Computed values

r²SCAN + transition-state theory gives H_i defect in amorphous In-Sn oxide, cation ratio In:Sn = 5:1 (sample average) (remark: a learned potential made the glass; the activation energy is too high, to judge by measurements on In-Ga-Zn oxides) a log10 of the defect's diffusivity in cm²/s (at 100 °C, Fermi level at the conduction band minimum, with trapping at charge -1) of -19.3, a log10 of the defect's diffusivity in cm²/s (at 200 °C, Fermi level at the conduction band minimum, with trapping at charge -1) of -15.6, a log10 of the defect's diffusivity in cm²/s (at 300 °C, Fermi level at the conduction band minimum, with trapping at charge -1) of -13.1 and a log10 of the defect's diffusivity in cm²/s (at 400 °C, Fermi level at the conduction band minimum, with trapping at charge -1) of -11.4.

r2SCAN meta-GGA predicts that grain-boundary Ru in bcc W, S3 (111)[1-10] symmetric tilt boundary (0.70 nm² per solute atom) (remark: only its sign was checked against measurements) has a Rice-Wang change in the work of separation per solute atom (negative if embrittling) (solute at its most stable site on either fracture surface) of -0.10 eV and a change in the work of separation per area (solute at its most stable site on either fracture surface) of -0.02 J/m².

r2SCAN meta-GGA gives the Bi_Si–C_Si center in c-silicon (charge-state-specific ground-state geometry) a transition level above valence band (+1/0) of 0.44 eV, a pressure coefficient of the transition level's height above the valence band (+1/0) of 6 meV/GPa and a pressure coefficient of the transition level's depth below the conduction band (+1/0) of -23 meV/GPa.

DD-PBE0 on HSE06 geometries predicts that the Zr_Hf–V_O center in o-hafnia [Pca2_1, orthorhombic] (defect charge -1, S = 1/2, O position (4 × Hf, d_avg = 2.18 Å), ~C1 point symmetry) (remark: the electron may be partly the host's own) has a net spin on all the Hf atoms of 0.35 electrons, a net spin on all the O atoms of 0.28 electrons and a net spin on all the Zr atoms of 0.38 electrons.

r²SCAN+rVV10 predicts that the Au_n cluster (n = 4) adsorbed on a 1T-phase SnS2 monolayer (lowest in energy among the flat-lying isomers) has a shortest Au-Au distance within the cluster of 2.60 Å, a shortest distance to a surface S atom of 2.44 Å, a net Bader charge on the cluster of 0.28 e, a net Hirshfeld spin moment on the cluster of 0.0 μB and an adhesion energy against the free cluster frozen in this shape (positive if bound) of 2.77 eV.

PBEsol ΔSCF on r²SCAN+rVV10 geometries predicts that a surface Mo atom (bonded to 10 Mo, and to 2 C and O of the adsorbate; 0.1 Å above the adsorbate-free surface's top heavy atom) beside intact adsorbed Ru(acac)3 on clean Mo(110) surface (at a coverage of 0.65/nm²) (remark: its lab check passed, but had no case like this; partly dissociated, with a bond stretched by over 18%; at best metastable, as a reacted form is lower) has a core-level Mo 3d5/2 binding energy (from the Fermi level, calibrated to one measured line) of 227.83 eV and a core-level Mo 3d5/2 binding-energy shift (relative to the substrate's own line) of -0.07 eV.

PBEsol ΔSCF on r²SCAN+rVV10 geometries gives a surface O atom (bonded to H and 2 Al, and to Hf of the adsorbate; donating 2 H bonds to O; level with the adsorbate-free surface's top heavy atom; one of 2 alike) beside the adsorbed product of the step O-H* + Hf(NEtMe)4 → O-Hf(NEtMe)3* + HNEtMe on (0001)-oriented α-Al2O3 with its surface hydroxylated to 15.3 bridging OH per nm² (at a coverage of 0.73/nm²) (remark: its lab check passed, but had no case like this; the product may have lower forms) a core-level O 1s binding energy (from the vacuum level of the adsorbate-free surface, calibrated to one measured line) of 535.67 eV and a core-level O 1s binding-energy shift (relative to the substrate's own line) of 1.33 eV.

HSE06 + one-dimensional multiphonon theory predicts that the O_i–O_i center in beta-silicon nitride [P6_3/m, hexagonal] (total magnetization (μB): 1 for q = -1, 0 for q = -2) (remark: such values missed their lab check badly, and real capture can be far faster) has a direct multiphonon capture cross-section at 300 K (electron capture at charge -1) of 4.2e-24 cm², a direct multiphonon capture cross-section at 450 K (electron capture at charge -1) of 4.4e-23 cm², a direct multiphonon capture coefficient at 300 K (electron capture at charge -1) of 5.8e-17 cm³/s and an activation energy of the capture cross-section near 300 K (electron capture at charge -1) of 0.14 eV.

HSE06 on r²SCAN+rVV10 geometries predicts that Pca2₁ Hf0.5Zr0.5O2 with 12.5% Ce on the cation sites (uniform switching through the tetragonal structure, (111) film, ε_biax = +2%, one quasirandom Hf14Zr14Ce4O64 cell) (remark: not checked against measurements) has a switching barrier of 29.2 meV per formula unit.

DFT (PBEsol) predicts that the band of the Si-O stretch of OH bonded to Si (mixed with the motion of the slab's own bonds; 2 modes per cell) at the reacting site before the step O-HfCl3* + tBuOH → O-HfCl2(OtBu)* + HCl (earlier: HfCl4 binds at O-H and loses Cl as HCl) on α-cristobalite SiO2(101) slab bearing 4.9 single silanols (≡Si-OH) per square nanometer of surface (A_cell = 1.6 nm²) (remark: such values missed their lab check in r2SCAN+rVV10) has a harmonic wavenumber (intensity-weighted mean) of 969 cm-1.

binary-encounter-Bethe (BEB) theory on G0W0 levels//ωB97X-D3(BJ) predicts that gaseous AlCl3(OH2) (name: aquatrichloroaluminium) (remark: not checked against measurements) has a total electron-impact ionization cross section at 100 eV of 14.5 Å², a total electron-impact ionization cross section at 200 eV of 11.2 Å², a total electron-impact ionization cross section at 500 eV of 6.46 Å² and a total electron-impact ionization cross section at 1000 eV of 3.88 Å².

r2SCAN meta-GGA gives an In atom (bonded to 6 O; 3.31 Å from the defect) at an O vacancy holding one H (charge +1; as H on metal; the missing O was bonded to 2 In and 1 Ga; nearest metals Ga at 1.7 Å, In at 2.2 Å, In at 2.3 Å, In at 3.6 Å and In at 3.7 Å) in amorphous indium-gallium oxide (1:1 In:Ga) (remark: not checked against measurements; a learned potential made the glass; without the cell's charged background, about 0.2 eV higher per unit of positive charge; with the core hole its sign may differ) an initial-state In 1s binding-energy shift (relative to its element's mean in the defect-free film) of 0.19 eV and an initial-state In 1s binding-energy shift (relative to the same atom without the defect) of -0.02 eV.